Computed values

Calculations on Bi$_\text{Pb}$ (site 1 of 3) in lead tin telluride Pb$_5$SnTe$_6$ (P$\bar{3}$m1) (substitution level 1/15) with r²SCAN (remark: doubtful) yield a substitution energy of 1.25 eV. Calculations on the scandium vanadium iron oxide Sc$_4$VFe$_3$O$_{12}$ (P$\bar{1}$) with GAM yield a DOS within ~0.4 eV of E$_F$ of 0.532 states/eV per atom, a spin polarization P close to the Fermi level of -27.98 % and a maximum atom-resolved spin moment of 3.931 μB.